Calculated properties

trigonal SnGeSi4 in P3m1, trigonal by GFN1-xTB (tight binding) → V/N 23.8 Å3/atom
MoRuIrSi3 in Pmm2 by r2SCAN meta-GGA → a 4.075 Å, b-axis lattice constant 4.020 Å, c-axis lattice parameter 5.784 Å, calculated density 8.298 g/cm^3, mean nearest-neighbour (NN) spacing 2.475 Å, average distance between Ir and its 8 nearest neighbours 2.497 Å
tetragonal NaLiSrSiO4 in I-4, tetragonal, biaxial ε∥ = -3%, (001) plane by DFT (PBEsol) → V/N 11.7 Å3/atom
Sc2ZnHfO6 in R3 by DFT (PBEsol) → C13 110.0 GPa, C33 237.1 GPa, C44 58.74 GPa, Poisson's ratio from the Hill-averaged bulk and shear moduli 0.334, longitudinal sound speed in the polycrystalline material 6.506 km s⁻¹, polycrystalline transverse sound velocity 3.248 km s⁻¹
tetragonal Nb7Au in P4/mmm, tetragonal, at 4 GPa by optPBE-vdW → V/N 17.7 Å3/atom
AgCuSb in F-43m by DFT (PBEsol) → density of states within about 0.2 eV of the Fermi energy 0.350 states/eV per atom, average vF 9.509 10⁵ m/s
cubic dizirconium carbide by r²SCAN+SOC → V/N 17.5 Å3/atom
orthorhombic IrPTe in Pca2_1, orthorhombic by DFT (PBEsol) → calculated band gap Eg 0.59 eV
B5N4As in I-4m2 by r2SCAN meta-GGA → calculated density 4.260 g/cm^3, mean nearest-neighbour (NN) spacing 1.647 Å, a 2.727 Å, c-axis lattice parameter 19.40 Å, average distance from the As site to its 4 nearest neighbors 1.933 Å
monoclinic RbKAuP in P2_1/m, monoclinic by r2SCAN meta-GGA → effective mass of electrons 0.33 m0
Mg3CdSe2Te2 in R3m by r2SCAN meta-GGA → calculated density 4.078 g/cm^3, mean nearest-neighbour (NN) spacing 2.642 Å, a 4.417 Å, average distance from the Mg site to its 4 nearest neighbors 2.701 Å
trigonal TiSi2C3 in P3m1, trigonal, at 10 GPa by GLLB-SC → calculated band gap Eg 2.15 eV
In5GaAs3PSb2 in P1, +2.4% biaxial strain in the (010) plane, other dimensions held by PET-MAD-S 1.6 (machine-learned potential) (remark: without LO-TO splitting) → highest optical phonon frequency at Γ 281 cm^-1
monoclinic HfPtS2Se2 in Cm, monoclinic by rev-vdW-DF2 (remark: doubtful: the cells may differ in a second way, such as a distortion that only some of them made, so their differences needn't come from the stated change) → B0 39 GPa
Ta2VSi6 in C222 by DFT (PBEsol) → θD from the mean sound velocity 599.7 K
orthorhombic ordered Cs0.75Rb0.25I in Cmmm, orthorhombic by r2SCAN meta-GGA → formation energy per atom -1.88 eV atom⁻¹